DFT results

adsorbed RhCp on the Rh(100) surface, supercell area of 1.16 nm² by rev-vdW-DF2 → work function (3.4 per nm²) 3.76 eV, mean Bader charge per adsorbate (3.4 per nm²) -0.02 e
monoclinic zirconium dioxide, C incorporated on the O sublattice (C_O), O site in a shell of 3 Zr, mean radius 2.09 Å, charge states +2 and +1 with net moments of 2 μB and 1 μB respectively, the +1 state being metastable by r2SCAN (remark: one charge is never the lowest (negative U); the spin is unsure; such values missed their lab check) → relaxation energy (charge +2, from the geometry of charge +1) 0.98 eV, Huang Rhys factor (charge +2, from the geometry of charge +1) 22, effective phonon energy (charge +2, along the +2/+1 configuration coordinate) 38 meV, relaxation energy (charge +1, from the geometry of charge +2) 0.95 eV, Huang Rhys factor (charge +1, from the geometry of charge +2) 21, effective phonon energy (charge +1, along the +2/+1 configuration coordinate) 37 meV